| Compound | Space group | System | Functional | Remark | Result | lab value |
|---|---|---|---|---|---|---|
| Pb4H8N2S2 | C2/c | - | rVV10 | - | hole mass (harmonic mean over directions) 0.631 m_e; shear modulus (Hill average) 4.62 GPa; Young's modulus (Hill average) 12.46 GPa; Poisson's ratio (Hill average) 0.349 | - |
| ordered AlP0.25As0.25Sb0.5 | I-42m | - | r2SCAN | - | hole mass (harmonic mean over directions) 0.259 m_e | - |
| Y2TeO6 | I-42m | - | revTPSS | doubtful | hole mass (harmonic mean over directions) 1.681 m_e | - |
| CsVCl6 | F-43m | - | SCAN | doubtful | hole mass (harmonic mean over directions) 2.291 m_e | - |
| C2H7N3O2 | P-1 | at 4 GPa | LDA | - | hole mass (harmonic mean over directions) 2.584 m_e | - |
| Cu2AuInTiSe4 | P-42m | - | vdW-DF-cx | doubtful | hole mass (harmonic mean over directions) 0.741 m_e | - |
| LiPAsN | I212121 | - | PBEsol | - | hole mass (harmonic mean over directions) 0.274 m_e | - |
| C2H6Hg | P21/c | external pressure of 0.5 GPa | rev-vdW-DF2 | doubtful | hole mass (harmonic mean over directions) 1.919 m_e | - |
| ScAg2SbS4 | P2/m | - | AK13 | - | hole mass (harmonic mean over directions) 0.252 m_e; median energy of the optical transitions 3.580 eV | - |
| ordered Cs2GeCl2I0.5Br1.5 | Amm2 | - | PBEsol | - | hole mass (harmonic mean over directions) 0.238 m_e; median energy of the optical transitions 5.373 eV | - |
| Ba3GaO4F | I4/mcm | - | r2SCAN | - | hole mass (harmonic mean over directions) 2.755 m_e | - |
| TiO2 | P3121 | - | PBEsol | doubtful | hole mass (harmonic mean over directions) 1.692 m_e | TiO2 (anatase, I41/amd): hole mass 0.8 m_e |
| Li2GeTe3 | Cc | - | WC | - | hole mass (harmonic mean over directions) 0.734 m_e | - |
| PbCdF4 | P4/mmm | - | LAK | - | hole mass (harmonic mean over directions) 2.275 m_e | - |
| RbCuGe2 | P42/mmc | - | PBEsol | doubtful: it relaxed to a cell whose proportions differ from the given one's by over 8% | hole mass (harmonic mean over directions) 0.179 m_e | - |
| ordered Cs0.5Rb0.5InBr2 | P1 | - | PBEsol | - | hole mass (harmonic mean over directions) 0.598 m_e; energy relative to the C2 order with 100% unlike pairs -2.776 meV/atom | - |
| NiAs-type BaO | P63/mmc | external pressure of 8 GPa | HSE06 | doubtful: two programs disagree under PBEsol | hole mass (harmonic mean over directions) 0.984 m_e | - |
| C7H5Br2NO2 | P-1 | external pressure of 1 GPa | PBEsol+D3 | - | hole mass (harmonic mean over directions) 2.713 m_e | - |
| PSF3 | Pmn21 | external pressure of 4 GPa | rev-vdW-DF2 | - | hole mass (harmonic mean over directions) 1.558 m_e | - |
| HfTi2SnS8 | P3m1 | - | rVV10 | - | hole mass (harmonic mean over directions) 0.886 m_e | - |
| TiSn3S7Se | R3m | -1% strain applied along the [0001] axis | WC | - | hole mass (harmonic mean over directions) 0.832 m_e | - |
| C12H14N4O6Hg | P-1 | - | PBEsol+D3 | doubtful | hole mass (harmonic mean over directions) 3.120 m_e | - |
| inverse spinel Mg2TiO4 | Imma | (001) plane strained biaxially by +3%, remaining dimensions unchanged | PBEsol | doubtful | hole mass (harmonic mean over directions) 2.667 m_e | - |
| Sr3As2O4Te2 | R-3m | - | rVV10 | - | hole mass (harmonic mean over directions) 0.296 m_e | - |